Calculated properties

According to DFT (PBEsol), the band of the O-H stretch of weakly hydrogen-bonded OH bonded to Si (4 modes per cell) at the reacting site before the step O-MoOCl3* + NH3 → O-MoOCl2(NH2)* + HCl (earlier: MoOCl4 binds at O-H and loses Cl as HCl) on α-cristobalite SiO2(101) surface with 4.9 single silanol groups per nm² (1.6 nm² surface cell) (remark: not checked against measurements) has an infrared intensity (per cell, field normal to the surface) of 150 km/mol.